compound; symmetry; system; method; remark; result
Ba4BiO8Ta; #65; -; hybrid DFT (HSE06); -; theoretical E_gap 3.22 eV
O16Sc7Sr4Y; #6; 8 GPa; DFT (PBEsol); without LO-TO splitting; highest Γ-point phonon frequency 677 cm⁻¹
Hf6N2O; #162; lattice parameters set to Ti6N2O values; DFT (r2SCAN); -; electronic DOS in a window of about ±0.2 eV centered on the Fermi energy 0.554 states/eV per atom
ordered Ti0.2Hf0.8; #166; -; DFT-LDA; doubtful; heat of formation 0.14 eV per atom